Calculations on N substituting for O in α-quartz germanium oxide (P3_121) (net spin moment: 2 μB for charge +1, 1 μB for charge 0) with HISS (remark: the same atoms are lower as another defect; from an extrapolated curve; such barriers missed their lab check, and real ones can be far lower) yield a classical electron trapping barrier from configuration-coordinate potential energy curves, defect charge +1 before capture of 1.09 eV.
Calculations on a Ga atom (bonded to 4 O; 3.55 Å from the defect) at interstitial H (charge -1; as H on metal; nearest metals Zn at 1.6 Å, Zn at 2.0 Å, Zn at 3.2 Å, Ga at 3.2 Å and Zn at 3.5 Å) in amorphous Ga-Zn oxide (Ga:Zn = 1:1) with HSE06 on r2SCAN geometries (remark: such values missed their lab check; a learned potential made the glass; usually not the lowest form at this charge) yield a quadrupole interaction constant C_Q of the ⁷¹Ga nucleus of 12.3 MHz.
With rev-vdW-DF2, we obtain for Ta(110) with adsorbed Mo(CO)6 and no other surface species or termination layer (not dissociated, surface concentration 0.81E14 cm-2) a shortest bond from adsorbate Mo to surface Ta of 2.77 Å.
With ωB97M-V/SMD//B3LYP-D4, we obtain for the aqueous cleavage of the Si-H bond of Si-H on the dimer of a nine-atom cage cut from Si(100) and capped with H (a cluster model of silicon) by water (helped by NH3) (1 M etchant, 3 more waters treated explicitly, associative channel) (remark: this method missed its lab check) a free energy of the pre-reaction complex with respect to the isolated reactants at 25 °C of 29.5 kJ mol⁻¹, a Gibbs energy of activation for TS1 measured from the separated reactants (Si-O formation and H transfer, 25 °C) of 78.0 kJ mol⁻¹, a G(adduct intermediate) − G(separated reactants) at 25 °C of 65.2 kJ mol⁻¹, a Gibbs free energy of TS2 (Si–H cleavage and 2 H transfers) relative to the separated reactants at 25 °C of 108.4 kJ mol⁻¹ and a G_rel of the product complex (25 °C, reference: infinitely separated reactants) of -21.4 kJ mol⁻¹.
Calculations on an O atom (bonded to 2 In and 1 Ga; to 3 In and 1 Ga without the defect; 1.70 Å from the defect) at interstitial H (charge -1; as a hydroxyl; nearest metals In at 2.6 Å, In at 2.6 Å, In at 2.6 Å, Ga at 2.8 Å and In at 2.9 Å) in amorphous In-Ga mixed oxide with a molar In-to-Ga ratio of 2:1 with LAK on r2SCAN geometries (remark: such values missed their lab check; a learned potential made the glass; it may ionize in a larger cell; metals trap two of the electrons, and in HSE06 such forms are almost never as stable as charge +1) yield a ¹⁷O C_Q of 3.43 MHz.
With PBE0-D3(BJ)//ωB97X-D3(BJ), we obtain for the vapor-phase conversion of Ti(CH3)Cl3 and NH2 into Ti(CH2)Cl3 and NH3 by an abstraction mechanism (remark: the same calculation in ωB97M-V missed its lab check on activation energies) an activation enthalpy at 298 K relative to the separated reactants on the doublet surface of 10.2 kJ mol⁻¹.
With harmonic transition-state theory on optB88-vdW//rev-vdW-DF2, we obtain for SiH2Cl2* dissociation to SiH2Cl* + Cl* on the Co/Si termination of CoSi(100), Cp-precovered at 1.9 nm⁻² (simulation cell of 1.56 nm² in the surface plane) (remark: the same calculation in rev-vdW-DF2 missed its lab check on clean surfaces' barriers; the barrier may be too high, as the path starts above the reactants' lowest state) a log10 of the forward rate coefficient in s⁻¹ at 200 °C of 7.7, a log10 of the forward rate coefficient in s⁻¹ at 300 °C of 8.6, a log10 of the forward rate coefficient in s⁻¹ at 400 °C of 9.2, a base-10 logarithm of the per-site reverse rate constant in s⁻¹ at 300 °C and unit coverages of 7.7 and a log10(sr) at 300 °C, with sr the reactive sticking coefficient without blocking by the layer of 0.0.
Calculations on an ordered monolayer of the thiol C8H18S (R-SH → RS* + ½ H2, R = octyl) on bare ZrN(100) (3.82 molecules per nm², 2 per cell) with rev-vdW-DF2 (remark: this kind of calculation missed its lab check) yield a ML thickness (top atom of uncoated substrate to top atom of film, leaving out H) of 8.9 Å.
Calculations on the reaction Si-Si + HCl → Si-Cl + H-Si of one molecule with one Si-Si bond in SiOₓ (amorphous, x = 1.75, cell formula Si40O70) (one bond (d = 2.3 Å) picked for its low-lying product, attacked Si with 3 O and 1 Si neighbours, leaving Si with 3 O and 1 Si neighbours at 110°, 110°, 111° to the bond) with r2SCAN+rVV10 (remark: this method missed its lab check on reaction energies; the glass is a bond-switching model) yield a net reaction energy E_rxn (reference: molecule in vacuum and empty glass matrix, negative values favorable) of -0.97 eV.
With RPBE//rev-vdW-DF2, we obtain for SiH2OCH3 adsorbed on the Si-terminated HfSi(210) surface (b < c < a) (remark: the same calculation in rev-vdW-DF2 missed its lab check) an E_form using CH4, H2O, SiH4 and H2 gases as references of 0.15 eV.
With binary-encounter-Bethe (BEB) theory on Hartree-Fock orbitals with an ωB97M-V threshold, we obtain for gaseous ZrCl(OEt) (name: chloro(ethoxo)zirconium) (remark: not checked against measurements; its ionization threshold is unsure; a ground state's spin is unsure) a Maxwell-averaged electron ionisation rate coefficient ⟨σv⟩ at Te = 2 eV of 1.3e-15 m³/s and a Maxwell-averaged electron ionisation rate coefficient ⟨σv⟩ at Te = 3 eV of 6.3e-15 m³/s.
Calculations on Cr substituting for Si in dinickel silicide (Ni2Si) (Pnma) (element-rich limits at μi = μi(pure element) or where a vacancy formation energy reaches zero, other compounds neglected) with RPBE on r2SCAN geometries (remark: not checked against measurements) yield a solution energy of Cr under Ni-rich conditions, relative to bulk Cr of 0.42 eV and a solution energy of Cr under Si-rich conditions, relative to bulk Cr of 1.96 eV.
With HSE06 ΔSCF on r2SCAN+rVV10 geometries, we obtain for an I atom (bonded to Ge of the surface; one of 2 alike) of reacted SiI4 (split into I2Si (on Ge) and 2 × I (on Ge)) on adsorbate-free Ge(100) with buckled Ge-Ge dimers in a p(2×2) arrangement (adsorption density 0.78 nm⁻²) (remark: not checked against measurements; other products may be lower) an I 3d5/2 binding energy minus that of I bonded to Si in gaseous SiI4 of -2.70 eV.
With rev-vdW-DF2, we obtain for an ordered monolayer of the thiol C18H38S (R-SH → RS* + H*, R = octadecyl, H* on a surface anion) on bare tetragonal SrTiO3(001), SrO-ended (grafting density 4.95 molecules/nm², 3 per simulation cell) (remark: protons moved, so the layer isn't quite the equation's product) a n(gauche) for the tail bonds of 0 per cell, an average number of molecule–surface bonds of 2 per molecule and a mean S_ads–Sr_surf bond length of 3.14 Å.
Calculations on B trapped at a vacancy of C in niobium(IV) carbide (NbC) (Fm-3m) (6-fold Nb-coordinated B, relative to the defect-free host, chemical potentials of α-rhombohedral B and pure C) with r2SCAN (remark: not checked against measurements; the defect's cell may have distorted, which slightly raises its energy) yield an energy of solution ΔE_sol (ZPE not included) of 0.18 eV.
With HSE06, we obtain for Mg on C's site next to a vacancy of C in C (Fd-3m) (in its lowest form at each charge) (remark: the spin is unsure) a charge-state transition level (0/1-) referenced to the VBM of 2.36 eV, a pressure coefficient of the (0/-1) transition level relative to the valence band maximum of 0 meV/GPa and a pressure coefficient of the depth of the (0/-1) charge transition level below the conduction band edge of 5 meV/GPa.
Calculations on the reaction Zn(C2H5)2(g) → ZnC2H5* + C2H5* (dissociative adsorption) at two atoms of one trimer (bare As and bare As) on clean GaAs(111)B-(2×2) surface (1.66 nm² slab cell) with HSE06-D3(BJ)//r2SCAN+rVV10 (remark: r2SCAN+rVV10 missed its lab check on barriers) yield a forward reaction barrier from the adsorbed state of 0.64 eV, a transition state energy with respect to the isolated reactants of -0.06 eV, a barrier for the reverse reaction of 1.51 eV and a max(Ej − Ei) over all states i and later states j of the reaction path of 0.64 eV.
Calculations on Y on Hf's site next to a vacancy of O in HfO2 (Pca21) (charge 0, spin 1/2, on the O site with 3 Hf at a mean 2.10 Å, about C1 symmetry, nucleus: Hf with 6 O at 2.03 to 2.20 Å, with the most spin) with r2SCAN on HSE06 geometries (remark: hardly checked against measurements for such a metal; the electron may be partly the host's own; the orbital term is left out, and may be large; the isotropic part lacks core polarization) yield a ¹⁷⁷Hf Fermi contact hyperfine interaction of 146 MHz and a ¹⁷⁷Hf anisotropic hyperfine parameter b (A∥ = a + 2b) of 10.2 MHz.
With r2SCAN, we obtain for an O atom (bonded to 2 In and 1 Ga; 3.35 Å from the defect) at an O vacancy with one H 3.1 Å away (charge -1; as H on metal; the missing O was bonded to 1 In, 2 Ga and 1 Zn; the metals nearest to the vacant site are Zn at 1.6 Å, In at 2.0 Å, Ga at 2.3 Å, In at 3.2 Å and Ga at 3.4 Å) in amorphous InGaZnO4 of low density (5.24 g/cm³) (remark: not checked against measurements; a learned potential made the glass; it may ionize in a larger cell; metals trap two of the electrons, and in HSE06 such forms are almost never as stable as charge +1; without the cell's charged background, about 0.2 eV higher per unit of positive charge; with the core hole its sign may differ) an O 1s binding energy shift without final-state effects, relative to the O average in the defect-free film of 0.16 eV and an initial-state contribution to the O 1s binding energy shift, referenced to the same atom with no defect present of -0.14 eV.
Calculations on the transition state of the gas-phase ligand exchange Ir(cod)Cp + AlH3 → IrH(cod) + AlH2Cp (singlet path, step 1 of 2; cod: 1,5-cyclooctadiene) with ωB97X-D3(BJ) yield an Al–C distance (bond formed in the reaction) of 2.32 Å and a Mayer bond order of the Al–C bond formed in the reaction of 0.41.
With r2SCAN, we obtain for an interstitial Cu atom in diamond cubic elemental silicon (Fd-3m) (charge state q = 0, spin S = 1/2) (remark: sensitive to a small gap between the defect's levels) an isotropic on-site force constant of Cu of 2.9 eV/Å².
Calculations on Al substituting for Si adjacent to B substituting for C in 4H-carborundum (4H polytype, charge -1, spin 1/2, on the hexagonal site of Si and the quasi-cubic site of C, about Cs symmetry, nucleus: C with 3 Si at 1.85 to 1.86 Å and 1 Al at 1.96 Å, 3.27 Å from the atom with the most spin, mean of 2 alike) with HSE06 yield a smallest-magnitude principal value of the ¹³C hyperfine tensor of 6.58 MHz, a ¹³C hyperfine tensor eigenvalue with the second-largest absolute value of 6.72 MHz, a principal ¹³C hyperfine coupling constant of largest magnitude of 20.9 MHz and a core spin-polarisation contribution to the ¹³C Fermi contact term of -4.88 MHz.
With PBEsol + non-self-consistent spin-orbit coupling on rescaled r2SCAN geometries, we obtain for a free-standing 1.52 nm diameter [100] nanowire of osmium monosilicide (OsSi) (Pm-3m) (42-atom Os21Si21 repeat unit, axial transport at 300 K) (remark: not checked against measurements) a G_ball (ΔEF = -0.2 eV) of 14.7 G₀, a G_ball (ΔEF = -0.1 eV) of 14.8 G₀, a G_ball (ΔEF = +0.1 eV) of 12.3 G₀ and a G_ball (ΔEF = +0.2 eV) of 12.3 G₀.
Calculations on a complex of one oxygen vacancy and 2 fluorine atoms near the interface of GeO2 on Ge(001) (at a depth of 0.4 Å in amorphous GeO2 from interface 1) with r2SCAN (remark: one site in one model; not checked against measurements) yield a binding energy (positive if bound) relative to 2 separate atoms of interstitial F 4.5 Å into the amorphous GeO2 (Fermi level at the VBM of Ge) of 2.59 eV, a binding energy (positive if bound) relative to 2 separate atoms of interstitial F 4.5 Å into the amorphous GeO2 (Fermi level at mid-gap of Ge) of 2.33 eV and a binding energy (positive if bound) relative to 2 separate atoms of interstitial F 4.5 Å into the amorphous GeO2 (Fermi level at the CBM of Ge) of 2.06 eV.
With r2SCAN, we obtain for the recoil ejection of RuCl from the surface of initially clean Ru(0001) with 1.3 Cl atoms added per nm² (kick along the outward normal to the group fragment of 1 Ru and 1 Cl as a whole with ligands that it shared with its neighbours, which has 9 Ru-Ru and 2 Cl-Ru bonds to the surface and whose Ru lies 1.95 Å below the highest atom, 0.76 nm² cell at 0 K) a mean Ru-Ru bond length between it and the surface before the kick of 2.68 Å, a pre-kick mean Cl-Ru bond length to the surface of 2.50 Å, a Ru-Cl interatomic distance within the group, before the kick of 2.49 Å, a sum of Bader charges over the group's atoms prior to recoil of -0.40 e, a q(Ru) of the kicked atom (Bader partitioning, before recoil) of 0.07 e and a mean Bader charge on the bonded Ru neighbors before the kick of 0.02 e.
Calculations on aqueous-phase Si–N bond scission in the SiCN cluster model Si(CH2SiH3)(OH)2-NHSiH3 by HO2⁻ without O–O cleavage in the anion (1 M etchant, 3 more waters treated explicitly, associative channel) with PBE0-D3(BJ)/SMD//B3LYP-D4 (remark: this method missed its lab check; the change with temperature is unreliable; ωB97M-V's Si-N barriers are far below those from measured etch rates) yield a common logarithm of the transition-state theory (TST) rate per bond per second in 1 molar etchant at 80 °C of 3.5.
With a mean-field microkinetic model on rev-vdW-DF2 (worse than guessing on published processes), we obtain for thermal ALD of ZrSi2 on Si-terminated ZrSi2(021) (axes c < a < b) from ZrCl4, then Si3H8 (doses: 10 Pa for 2 s then 100 Pa for 10 s, with 5 s purges) (remark: this model missed its lab check; some by-products' volatility is assumed; whether it grows is reversed if a metal atom can join or leave the film with one halogen; no growth of ZrSi2; that may be false, as this functional puts deposition too far uphill) a net Si atom uptake per ALD cycle at 400 °C of 0.27 atoms/nm² and a net Zr atom uptake per ALD cycle at 400 °C of 0.13 atoms/nm².
With r2SCAN, we obtain for a Ga atom (bonded to 5 O; 3.91 Å from the defect) at interstitial H (charge -1; as H on metal; nearest metals Zn at 1.6 Å, Ga at 1.7 Å, Ga at 3.2 Å, Ga at 3.5 Å and Zn at 3.6 Å) in amorphous indium gallium zinc oxide with an atomic ratio of In:Ga:Zn = 2:3:1 (remark: not checked against measurements; a learned potential made the glass; usually not the lowest form at this charge; without the cell's charged background, about 0.2 eV higher per unit of positive charge; with the core hole its sign may differ) a Ga 1s binding energy shift without final-state effects, relative to the Ga average in the defect-free film of -0.15 eV and an initial-state contribution to the Ga 1s binding energy shift, referenced to the same atom with no defect present of -0.33 eV.
Calculations on an ordered monolayer of the phosphonic acid C10H6F17O3P (R-PO(OH)2 → RPO3H* + H*, R = 1H,1H,2H,2H-perfluorodecyl, H* on a surface anion) on unfunctionalized GaN(10-10) (grafting density 3.04 molecules/nm², 1 per simulation cell) with BEEF-vdW on rev-vdW-DF2 geometries (remark: this kind of calculation missed its lab check; such changes were mostly too negative; protons moved, so the layer isn't quite the equation's product) yield a coating-induced work function change Δφ from the vacuum level shift under flat-band conditions of 2.51 eV.
With optB88-vdW on rev-vdW-DF2 geometries, we obtain for an ordered monolayer of the carboxylic acid C12H25NO2 (R-COOH → RCOO* + ½ H2, R = 11-aminoundecyl) on bare Ni(111) (5.5 molecules per nm², 2 per cell) (remark: this kind of calculation missed its lab check; such changes were mostly too negative; noisy by about 0.05 eV) a work function change upon coating of -2.24 eV.
Calculations on Al on B's site next to N on B's site in h-BN (P63/mmc) (at the measured lattice, charge 0) with r2SCAN yield a Bader charge of one N atom 0.8 Å from the defect center of -1.46 e, a Bader charge of one N atom 1.4 Å from the defect center of 0.01 e, a Bader charge of one N atom 1.9 Å from the defect center of -1.50 e, a Bader charge of one N atom 2.1 Å from the defect center of -2.25 e, a 2-atom average of the B net atomic charge (Bader) at 2.2 Å from the defect center of 2.21 e and a Bader charge of one N atom 2.6 Å from the defect center of -1.50 e.
Calculations on an interstitial H atom in zircon (ZrSiO4) (net spin moment: 0 μB for charge +1, 1 μB for charge 0) with HSE06 (remark: one charge is never the lowest (negative U); such values missed their lab check) yield a ΔE_rel at q = +1, initial geometry q = 0 of 0.90 eV, a SHR in charge state +1, from the geometry of charge state 0 of 15, an effective mode energy in charge state +1, one-dimensional +1/0 configuration coordinate of 53 meV, an effective mode energy in charge state 0, one-dimensional +1/0 configuration coordinate of 50 meV and a PL FWHM (0 K, hole capture, initial charge 0) of 0.58 eV.